When a neutral Ge-on-Ir antisite in IrGeSe (P-1) (36-atom cell, from the pure elements) is calculated with PET-OMat-S+D3(BJ) (machine-learned potential), the defect formation energy is 2.22 eV.
When a (0001) film of MgAg3In3 (about 11 Å thick (on the ordered crystal's own axes), with Tl for the outermost In) is calculated with HSE12+SOC (remark: doubtful), the vacuum work function is 3.98 eV.
We ran HSE on tetragonal IrRhGa$_8$Al$_2$ (I422) and found that its formation energy from the elements is -0.44 eV per atom.
When neutral antisite Sr on the Ba sublattice (Sr$_{Ba}$) in trigonal Ba$_2$Sr$_7$ (P$\bar{3}$1m) (27-atom cell, Ba-rich) is calculated with GGA-PBEsol, the defect formation energy is -0.06 eV.
We ran GGA-PBEsol on a (1 1 1)-oriented cubic IrPt$_3$ surface (Pm$\bar{3}$m) (13.5 Å film) and found that its vacuum work function is 5.78 eV.
We ran HSE on a (1 0 0)-oriented orthorhombic Y$_4$ZnGa$_3$ surface (Imm2) (4.0 Å film) and found that its calculated E$_g$ is 0.00 eV.
When the (11-20) surface of MgHf2Ni4Al (P-3m1) (10.3 Å film) is calculated with r²SCAN+rVV10, the density of states within about 0.2 eV of the Fermi energy is 0.647 states/eV per atom.
When B-site C (C$_{B}$) in CrB-type nickel monoboride (8.33% C) is calculated with MS1, the density of states within about 0.4 eV of the Fermi energy is 0.327 states/eV per atom.